DFT results

Within HSE06 hybrid DFT, BeCaO<sub>2</sub> in I-42d, #122 ((001)-plane biaxial strain: +1.5%, cell clamped out of plane) is found to have a strong-absorption onset (α = 10 μm⁻¹) of 7.333 eV, a 589 nm reflectivity of 7.810 %, a n(589 nm) of 1.776, an imaginary part of the refractive index at 589 nm of 0.000, a n(193 nm) of 2.103 and an imaginary part of the refractive index at 193 nm of 0.004. Within PET-OMat-S (machine-learned potential), BSiSbN<sub>4</sub> in R3, #146 is found to have a lowest zone-center optical phonon frequency (negative if imaginary) of -74.61 1/cm. In<sub>3</sub>Al<sub>2</sub>As<sub>2</sub>Sb<sub>3</sub> in R3m, #160 (under biaxial strain of -2% in the (0001) plane) was studied in DFT (PBEsol), where its V/N equals 28.9 Å^3/atom. Au<sub>3</sub>AgSn<sub>3</sub> in Cm, #8 (under biaxial strain of -1% in the (100) plane) was studied in DFT-LDA, where its mean density of states in a window of roughly ±0.2 eV centred on E<sub>F</sub> equals 0.379 states/eV per atom. Within r2SCAN meta-GGA, KAg2PO4 in I-42m is found to have a harmonic mean of the directional hole effective masses of 1.139 mₑ. As<sub>3</sub>Se<sub>2</sub>S<sub>2</sub> in C2/m, #12 was studied in DFT (PBEsol), where its E<sub>form</sub> equals -0.01 eV atom⁻¹. Ag<sub>2</sub>CuSn<sub>9</sub> in C2/m, #12 (same cell size and shape as Ag<sub>2</sub>CuIn<sub>9</sub>) was studied in DFT (PBEsol), where its mean density of states in a window of roughly ±0.4 eV centred on E<sub>F</sub> equals 0.424 states/eV per atom. Al7PAs6 in R3m (+1% biaxial strain in the (0001) plane) was studied in PET-MAD-S 1.6 (machine-learned potential), where its V/N equals 22.9 Å^3/atom.